DFT results

Formula  System  Method  Remark  Result
θ-Al₂O₃  Niᵢ migration, +2 charge state, unpaired electrons: 2  r2SCAN meta-GGA  this method missed its lab check  activation energy for migration along [0 1 0] 0.58 eV
3C-SiC  Si-vacancy-assisted migration of Si-site S, +1 charge state, unpaired electrons: 1  CCSD(T) embedded in RPA+  The program warned of gap_may_close and lost_moment; The program warned of embedding_orbital_count_uncertain, gap_may_close and lost_moment; this method missed its lab check  energy barrier for migration in three dimensions 6.33 eV